Calculated properties

vdW-DF-C09 run on Y4IrAg3 (P4/mmm), (110) surface, 9.9 Å film (remark: doubtful: it includes the strain energy of another functional's geometry) finished: surface energy = 1.40 J/m²
GGA-PBEsol run on orthorhombic TaNiSi(100) slab (Pnma), 6.2 Å thick film finished: surface energy = 3.23 J/m²
PET-MAD-S 1.6 (machine-learned potential) run on MAX-phase niobium gallium carbide(11-20) slab, 4.7 Å thick film finished: surface energy = 2.51 J/m²
HISS run on cubic LiNbOsSn(110) slab (F-43m), 8.9 Å thick film (remark: doubtful: it includes the strain energy of another functional's geometry) finished: surface energy = 2.38 J/m²
GGA-PBEsol run on trigonal Fe2Rh3Cu(10-10) slab (P-3m1), 7.2 Å thick film (remark: doubtful: the cells may differ in a second way, such as a distortion that only some of them made, so their differences needn't come from the stated change) finished: surface energy = 2.42 J/m²
GGA-PBEsol run on TaB2 (I41/amd), (100) surface, 7.9 Å film finished: surface energy = 2.84 J/m²
HSE run on ZrB12 (Fm-3m), (001) surface, 7.4 Å film (remark: doubtful: it includes the strain energy of another functional's geometry) finished: surface energy = 4.26 J/m²
GGA-PBEsol run on orthorhombic MnCo2Ga8(110) slab (Cmmm), 19.2 Å thick film finished: surface energy = 1.39 J/m²
HSE run on tetragonal LaScP(100) slab (I4/mmm), 8.3 Å thick film (remark: doubtful: it includes the strain energy of another functional's geometry) finished: surface energy = 1.02 J/m²
MACE-MPA-0 (machine-learned potential) run on trigonal La2Pt3PdSn2(11-20) slab (P3m1), 9.2 Å thick film finished: surface energy = 0.94 J/m²
r²SCAN run on Ti2Rh (I4/mmm), (110) surface, 8.6 Å film finished: surface energy = 2.28 J/m²
BEEF-vdW run on VMoRu (P4/nmm), (100) surface, 6.0 Å film (remark: doubtful: it includes the strain energy of another functional's geometry) finished: surface energy = 2.92 J/m²
r²SCAN run on monoclinic YHOS(010) slab (P21/m), 7.7 Å thick film finished: surface energy = 0.77 J/m²
PBEsol+D3(BJ) run on tetragonal silver chloride(100) slab (P42/mnm), 14.1 Å thick film (remark: doubtful: it includes the strain energy of another functional's geometry) finished: surface energy = 0.07 J/m²
GGA-PBEsol run on rhombohedral Zn2In2O5(11-20) slab (R3m), 5.2 Å thick film finished: surface energy = 0.98 J/m²
mBEEF run on CsHSe (P21/m), (010) surface, 11.1 Å film (remark: doubtful: it includes the strain energy of another functional's geometry) finished: surface energy = 0.19 J/m²
SevenNet-0 (machine-learned potential) run on monoclinic Sc2Zr2N3(001) slab (C2/m), 10.9 Å thick film finished: surface energy = 1.17 J/m²
r²SCAN run on tetragonal Ni4Zn3Ge(100) slab (I4/mmm), 3.8 Å thick film finished: surface energy = 1.56 J/m²
r²SCAN run on tetragonal Hf3Ge2(101) slab (P4/mbm), 9.7 Å thick film finished: surface energy = 2.27 J/m²
MACE-MPA-0 (machine-learned potential) run on hexagonal Mg3RhCu2In3(10-10) slab (P-62m), 13.1 Å thick film finished: surface energy = 0.73 J/m²
r²SCAN+D4 run on tetragonal ordered CdSe0.5Te0.5(100) slab (P4/nmm), 8.3 Å thick film (remark: doubtful: it includes the strain energy of another functional's geometry) finished: surface energy = 0.25 J/m²
SevenNet-l3i5 (machine-learned potential) run on tetragonal Cs2ReFBr5(100) slab (I4mm), 14.9 Å thick film (remark: not the ground state) finished: surface energy = 0.03 J/m²
r²SCAN run on tetragonal CoAl3(100) slab (P42/mnm), 15.5 Å thick film finished: surface energy = 2.06 J/m²
HSE run on Ga2Al2PSb3 (Cm), (010) surface, 8.4 Å film finished: surface energy = 0.57 J/m²